DFT results

Task: estimate the HSEsol result for a sheet of MnPt2Se6 (C2/m) (1 layer).
Answer: net moment 0.3 μB per atom

Task: estimate the r2SCAN meta-GGA result for the (001) surface of NbNiSi (Pnma) (14.0 Å film).
Answer: density of states within about 0.2 eV of the Fermi level 0.761 states/eV per atom

Task: estimate the r2SCAN+SOC result for La1 N4 Sm3 (Pm-3m).
Answer: calculated band gap 0.0 eV

Task: estimate the BLYP result for a neutral Pb vacancy (site 1 of 2) in SrPb2Ti3O9 (Pm) (30-atom cell, from the pure elements) (remark: doubtful: it includes the strain energy of another functional's geometry).
Answer: defect formation energy 3.4 eV

Task: estimate the rev-vdW-DF2 result for the (100) surface of CoPtNi2 (I-4m2) (9.0 Å film).
Answer: density of states within about 0.2 eV of the Fermi level 1.462 states/eV per atom, spin polarisation near the Fermi level -68.23 % and largest spin moment on one atom 1.979 μB

Task: estimate the rev-vdW-DF2 result for Sb2Ga2STe4Se (Cm) (remark: doubtful: the cell and its end members may not have kept one structure).
Answer: energy of mixing from Sb2Ga2SSe5 and Sb2Ga2STe5 in the Cm structure 6.215 meV/atom

Task: estimate the optB88-vdW result for a neutral Mo-on-S antisite (site 3 of 5) in Mo3S5Se (P3m1) (36-atom cell, from the pure elements) (remark: doubtful: it includes the strain energy of another functional's geometry).
Answer: defect formation energy 5.2 eV

Q: What does r2SCAN meta-GGA give for Cl2 Cu1 F1 Rb1 (I4/mcm)?
A: The lattice constant a is 7.434 Å, the lattice constant c is 7.798 Å, the density is 3.682 g/cm³, the mean distance to the nearest neighbour is 2.329 Å and the shortest distance between two atoms is 1.950 Å.

Task: estimate the HISS result for Al5 Co4 Ni1(110) surface (P4/mmm) (8.0 Å thick film).
Answer: density of states within about 0.2 eV of the Fermi level 0.214 states/eV per atom

Task: estimate the DFT-LDA result for C2 N4 Sr1 Zn1 (P2<sub>1</sub>/m).
Answer: calculated widest gap near the Fermi level 3.022 eV and calculated gap between filled and empty levels 3.022 eV

Task: estimate the r2SCAN meta-GGA result for Ag1 Pt2 Sc1 (I4/mmm).
Answer: lattice constant a 4.116 Å and lattice constant c 7.778 Å

Task: estimate the DFT (PBEsol) result for Fe5 Ge1 (P-3m1).
Answer: volume 11 Å³ per atom

Task: estimate the PET-OMat-S (machine-learned potential) result for Cs2PtI2Br2 (Pmm2).
Answer: shear modulus (Hill average) 4.26 GPa, Young's modulus (Hill average) 10.64 GPa, highest zone-centre vibration of the computed cell 197.7 cm⁻¹, Poisson's ratio (Hill average) 0.251, longitudinal speed of sound in a polycrystal 1.743 km/s and transverse speed of sound in a polycrystal 1.006 km/s

Q: What does HSE06 hybrid DFT give for the neutral P vacancy (next to 4 In) in Al1 As4 In5 P2 (Cm) (calculated in a cell of 36 atoms)?
A: The calculated widest gap near the Fermi level is 0.440 eV and the calculated gap between filled and empty levels is 0.000 eV.

Task: estimate the MS-PBEl result for Ca5 Ge3 (I4/mcm).
Answer: density of states within about 0.4 eV of the Fermi level 0.491 states/eV per atom

Q: What does r2SCAN+SOC give for Au5 La4 Y1 (P4/mmm)?
A: The density of states within about 0.2 eV of the Fermi level is 0.714 states/eV per atom.

Task: estimate the HSE06 hybrid DFT result for Cu2 Pd1 Ti2(110) surface (P4/nmm) (4.5 Å thick film).
Answer: density of states within about 0.2 eV of the Fermi level 0.562 states/eV per atom

Task: estimate the WC result for a N-for-O substitution in B2 Mn1 O6 Sr1 (R-3) (1 of 24 replaced) (remark: doubtful: it includes the strain energy of another functional's geometry).
Answer: substitution energy 4.1 eV

Task: estimate the HSE06+D3(BJ) result for S3 Se4 Te2 Y6 (P1).
Answer: calculated band gap 2.5 eV

Task: estimate the rev-vdW-DF2 result for Ag2 Ca1 Ge1 S4 (I222) (remark: doubtful: it includes the strain energy of another functional's geometry).
Answer: energy of formation -0.8 eV per atom

Q: What does GAM give for a neutral O vacancy in FeAs2O (Pmc21) (32-atom cell, from the pure elements) (remark: doubtful: it includes the strain energy of another functional's geometry)?
A: The defect formation energy is 2.6 eV.

Task: estimate the HSE06 hybrid DFT result for a film, in (110) orientation, of Cr1 Ga1 Ir1 Ru1 (approx. thickness 10 Å, Mo instead of the outermost Cr).
Answer: calculated band gap 0.0 eV

Task: estimate the r2SCAN meta-GGA result for a neutral native Ba interstitial in Au2 Ba4 O8 Sr1 (I4/mmm) (calculated in a cell of 30 atoms).
Answer: net spin moment of the cell 1.992 μB and largest spin moment on one atom 0.443 μB

Task: estimate the MACE-MPA-0 (machine-learned potential) result for Ga1 Pd2 Sr2(100) surface (C2/c) (9.8 Å thick film).
Answer: surface energy 0.5 J/m²